* Ag₄CuAl₃(1 1 0) surface (P2/m), 12.3 Å thick: N12 density of states within about 0.2 eV of the Fermi level 0.301 states/eV per atom
* MgNbZn2 (P4/mmm), (110) surface, 4.1 Å film: hybrid DFT (HSE06) (remark: doubtful) density of states within about 0.2 eV of the Fermi level 0.391 states/eV per atom
* Sc₂HfIr₂(11-20) surface (P-3m1), 8.9 Å thick: r2SCAN+SOC density of states within about 0.2 eV of the Fermi level 0.785 states/eV per atom
* NbW₂ (Cmmm): HISS density of states within about 0.2 eV of the Fermi level 0.375 states/eV per atom
* SrRhAs (P213), (001) surface, 6.5 Å film: mBEEF density of states within about 0.2 eV of the Fermi level 0.585 states/eV per atom
* eta-AuSn₄(0 0 1) surface (Ccce), 13.0 Å thick: DFT (r2SCAN) (remark: doubtful) density of states within about 0.2 eV of the Fermi level 0.403 states/eV per atom
* Mg3Ru (I4/mmm), (100) surface, 6.1 Å film: DFT (PBEsol) (remark: doubtful: the cell's symmetry or starting geometry may have kept it from a lower structure) density of states within about 0.2 eV of the Fermi level 0.905 states/eV per atom
* RhCoZnAl (F-43m): PBEsol+SOC density of states within about 0.2 eV of the Fermi level 0.478 states/eV per atom